First-principles data

1. single aluminum adatom at a close-packed step of Au(100): transition-state theory on PBEsol with r²SCAN+rVV10's prefactor (remark: the same calculation in r2SCAN+rVV10 missed its lab check on barriers) hopping rate per path for step descent at 25 °C 7.5e-06 s⁻¹, hopping rate per path for step descent at 100 °C 0.031 s⁻¹, hopping rate per path for step descent at 250 °C 410 s⁻¹, hopping rate per path for step descent at 400 °C 80000 s⁻¹
2. NbOI2-type TaOClI monolayer, Cl/I bridge-ordered, metals dimerized across Cl, in a form with the metals paired across the other halogen, from a polar start, on its own relaxed lattice: r²SCAN (remark: not checked against measurements; it has no polar well) E_rel (reference: polar structure) 11.22 meV per 8-atom cell
3. fluorinated wurtzite ZnO(10-10), with 11.9 F per nm², surface Zn atom (bonded to O and 2 F, and to 2 F of the adsorbate; 2.7 Å below the adsorbate-free surface's top heavy atom) beside reacted NF3 (split into NO (with O from the slab, with no bond to the surface) and 3 × F (on Zn)), coverage 0.75 per nm²: r²SCAN+rVV10 (remark: the surface is metastable, as it has a lower form; other products may be lower) Zn-O bond distance 1.94 Å, min. Zn-F bond distance 1.99 Å, longest Zn–F bond 2.09 Å, shortest Zn–F_ads bond distance 1.90 Å, maximum Zn–F bond distance to the adsorbate 2.07 Å
4. a free-standing (011) film of 6 cation layers cut from polar orthorhombic (Pca21) ZrO2, polar axis c, with 3 H2O taken up on each face and 1 × (H⁺ taken off on the positive face and H⁺ added on the negative face) per 38 Å² cell: r²SCAN+rVV10 (remark: the same calculation in HSE06 missed its lab check; some molecules are loosely bound and turn easily; sensitive to the arrangement of H; the k-mesh can miss a band edge) depth of the bulk valence band maximum below the vacuum level of the negative polar face 6.84 eV
5. AlN(10-10) fully terminated with F on the top Al atoms and H on the top N atoms, one per atom, recoil ejection of N from the surface, N atom 2.47 Å below the topmost atom, with 4 N-Al bonds to the surface, recoil along the outward surface normal, 0.93 nm² cell, 0 K: r²SCAN mean d_N-Al to the surface prior to the kick 1.88 Å, q_Bader of the kicked N (before the kick) -2.39 e, mean Bader charge on the bonded Al neighbors before the kick 2.41 e
6. gallium zinc oxide (amorphous, 2 Ga per 1 Zn), O atom (bonded to 2 Ga and 1 Zn; 3.73 Å from the defect) at an O vacancy holding two H (charge +2; as one H on metal and a hydroxyl; the missing O was bonded to 2 Ga and 1 Zn; nearest metals Zn at 1.7 Å, Ga at 1.8 Å, Ga at 3.1 Å, Ga at 3.3 Å and Ga at 3.3 Å): r²SCAN (remark: such values missed their lab check; a learned potential made the glass; includes a lasting rearrangement of the glass) ¹⁷O QCC (C_Q) 5.01 MHz, η_Q 0.27
7. indium zinc oxide (amorphous, 5 In per 1 Zn), O atom (of those within 4 Å) whose 1s level changes most at interstitial H (charge -1): LAK on r²SCAN geometries (remark: such values missed their lab check; a learned potential made the glass; some sites aren't minima in HSE06; some sites include a lasting rearrangement of the glass; most sites probably have a lower form) ¹⁷O C_Q magnitude (mean of 30 sites) 3.13 MHz, lowest absolute value of C_Q(¹⁷O) across 30 sites 1.46 MHz, highest absolute value of C_Q(¹⁷O) across 30 sites 5.48 MHz, 1σ dispersion in the magnitude of C_Q (e²qQ/h) for ¹⁷O over 30 sites 1.19 MHz, site-averaged ¹⁷O quadrupolar coupling magnitude abs(C_Q) over 11 sites bonded to 3 In 3.98 MHz, ¹⁷O C_Q magnitude (mean of the 9 sites with 3 In and 1 Zn neighbors) 2.48 MHz
8. cyclo[CCH(O)CH2CH2CHCHCH2CH2]_ads → cyclo[CCH(O)CH2CH2CCHCH2CH2]_ads + H_ads at the rhodium (100) surface: r²SCAN+rVV10//rev-vdW-DF2 (remark: not checked against measurements) reaction energy with each species adsorbed separately -0.35 eV
9. product complex of the gas-phase ligand exchange Ir(acac)(CO)2 + TiCl4 → IrCl(CO)2 + Ti(acac)Cl3, singlet; acac: acetylacetonate: ωB97X-D3(BJ) separation of the titanium and oxygen atoms between which the reaction forms a bond 1.88 Å, MBO(Ti–O) for the bond formed during the reaction 1.31
10. Al2SbAs [P-4m2], copper in an interstitial position, chemically ordered alloy, growth conditions giving the lowest formation energy, Δμ(Cu) = -0.11 eV with respect to elemental Cu: r²SCAN+rVV10 with HSE06 band edges + a hydrogenic model with r²SCAN's band mass (remark: a lower state may be missing; not checked against measurements) defect formation energy at the valence band maximum (q = 0) 1.93 eV
11. SiHCl2/Si-terminated TaSi2(10-12) with an I precoverage of 6.5 nm⁻², slab area 1.53 × 10⁻¹⁴ cm² per cell: rev-vdW-DF2 (remark: the surface itself rearranges; the layer rearranges into a higher form than its reference, and a lower one may exist; an adsorbed state may be short-lived; the search may have missed a lower arrangement of the layer) q_Bader(ads) -0.19 e, adsorbate-induced work function change -0.02 eV, highest harmonic vibrational frequency of the adsorbate 2116 cm⁻¹
12. dissociation of adsorbed CH3N(CH3)CH2CHN(CH3)CH3 into adsorbed CH3N(CH3)CH2CH and N(CH3)2 on the Al-terminated NiAl(100) surface: r²SCAN+rVV10//rev-vdW-DF2 (remark: the same calculation in rev-vdW-DF2 missed its lab check) intrinsic activation energy of the surface step, from the adsorbed reactant 0.89 eV
13. elementary step CH3CH* → CH3* + CH* over Mo/Si-terminated MoSi2(110) (tetragonal phase): optB88-vdW//rev-vdW-DF2 (remark: not checked against measurements) reaction energy with each species adsorbed separately -0.49 eV
14. Si2N2O [Cmc2_1], boron-aluminum pair (B_Si–Al_Si), charge 0, spin 1, about C1 symmetry, nucleus: B with 1 O at 1.44 Å and 3 N at 1.54 to 1.66 Å, part of the defect, 1.58 Å from the atom with the most spin: r²SCAN on HSE06 geometries (remark: in a test radical the isotropic part was over 25% off the all-electron value) isotropic ¹¹B hyperfine coupling constant -18.2 MHz, ¹¹B anisotropic hyperfine constant b (A∥ = a + 2b) 0.84 MHz
15. a single B adatom on Zn(0001): r²SCAN+rVV10 (remark: the adatom is metastable, as it's lower once it enters or rearranges the surface; the adatom is partly embedded, or the surface buckles under it) shortest interatomic distance to Zn at the equilibrium adsorption site (lowest in energy) 1.94 Å, adatom height at the lowest-energy site, relative to the outermost atom of the clean surface 1.00 Å, atoms-in-molecules (AIM) charge at the lowest-energy site -0.72 e, magnitude of the Hirshfeld atomic spin population N↑ − N↓ of the adatom at the minimum-energy site 0.00 Bohr magnetons
16. initially bare Ir(100), after adsorbing 27.2 F per nm², 1.18 nm² cell: RPBE//r²SCAN+rVV10 (remark: a rebuilt layer, which a real surface needn't reach; r2SCAN+rVV10 missed its lab check on level shifts) Φ 7.51 eV, Δφ vs. the unmodified surface 2.11 eV
17. interstitial-type O defect near the boundary of non-crystalline Al2O3 on non-crystalline InGa3Zn2O8, 1.9 Å into the amorphous InGa3Zn2O8 from interface 1, bonded to 2 Ga + 1 Zn at charge +1, bonded to 1 Ga + 1 In + 1 Zn at charge -2, Fermi level at the VBM of amorphous InGa3Zn2O8, against O2 molecules: HISS (remark: one site in one model; includes a wider rearrangement of the stack; the defect moves or rebonds away from this site; not converged with the cell's size; not checked against measurements) ΔH_f (q = -2) 5.44 eV
18. an O vacancy near the interface of SiO2 on 4H-SiC(11-20), 3.2 Å into the amorphous SiO2 from interface 1, total charge 0, reaction: Si-Si + H2 → Si-H + H-Si: r²SCAN (remark: one path at one site in one model; may include a change elsewhere in the stack; not checked against measurements) activation energy of the forward reaction 2.63 eV, E_TS − E_FS 2.70 eV, total-energy change from initial to final state -0.07 eV
19. alpha-Al2O3 [R-3c], La on Al's site next to La on Al's site, charge -1, spin 1/2, about C1 symmetry, nucleus: O with 3 Al at 1.81 to 2.01 Å and 1 La at 2.45 Å, 2.45 Å from the atom with the most spin: HSE smallest-magnitude principal value of the ¹⁷O hyperfine tensor -53.5 MHz, intermediate-magnitude principal value of the ¹⁷O hyperfine tensor -53.8 MHz, ¹⁷O principal hyperfine coupling constant (largest in magnitude) -63.9 MHz, core correction A_1c to the ¹⁷O Fermi-contact hyperfine coupling 1.38 MHz
20. In2O3 (Ia-3) with Hf on 1.56% of the In sites (4.8×10²⁰ cm⁻³), periodic array of neutral dopants, site beside 6 O, at the undoped r2SCAN lattice, site symmetry 2, no spin-orbit coupling: r²SCAN (remark: not checked against measurements; another form is close in energy, and other methods may prefer it) E_F − E_C (rigid-band approximation, undoped host at the same electron concentration) 0.845 eV, DOS at the Fermi level in the rigid-band approximation (undoped host, same electron density) 1.1e+21 per eV per cm³
21. hydroxylated α-cristobalite SiO2(101) (single silanols, 4.9 OH/nm²), band of the C-H stretch of CH3 bonded to N (2 modes per cell) at the reacting site after the step O-HfCl3* + Me2NNH2 → O-HfCl2(NHNMe2)* + HCl (earlier: HfCl4 binds at O-H and loses Cl as HCl), computational cell 1.6 nm² in area: rev-vdW-DF2 (remark: not checked against measurements; the product may have lower forms) I_IR per cell (E ⊥ surface) 2.1 km/mol
22. β-Ga2O3(010), hydroxylated, terminal OH 5.8 nm⁻², bridging OH 5.8 nm⁻², reaction O-H* + Ga(tBu)3 → O-Ga(tBu)2* + isobutane (first ligand exchange), slab model with a 1.37 nm² lateral cell: transition-state theory on rev-vdW-DF2//r²SCAN+rVV10 (remark: r2SCAN+rVV10 missed its lab check on barriers; a lower path may exist) log10[k(100 °C)/s⁻¹], starting from the adsorbed state 2.0, log10[k(200 °C)/s⁻¹], starting from the adsorbed state 4.3, log10[k(300 °C)/s⁻¹], starting from the adsorbed state 5.8, log10[k(400 °C)/s⁻¹], starting from the adsorbed state 6.9
23. InGaZnO4 [P2/m], vacancy-zinc pair (V_Ga–Zn_Ga), no cation disorder, net spin moment per supercell 1 μB in charge state -1 and 0 μB in charge state -2: HISS (remark: one charge is never the lowest (negative U); the spin is unsure; the pair isn't bound at some charges; such barriers missed their lab check, and real ones can be far lower) E_b,n (classical, CC diagram, q = -1 before capture) 0.04 eV, Marcus barrier height for electron trapping at the defect with charge -1 0.04 eV, non-radiative hole-capture barrier by Marcus theory, starting from charge state -2 0.21 eV
24. COOH(ads) on Mo(321) precovered with cyclopentadienyl (Cp) groups at 2.4 per nm², slab area 1.67 × 10⁻¹⁴ cm² per cell: rev-vdW-DF2 (remark: this method missed its lab check on clean surfaces; the layer has a lower arrangement that the search missed) E_f [H2O(g)/CH4(g)/H2(g) reference] 0.70 eV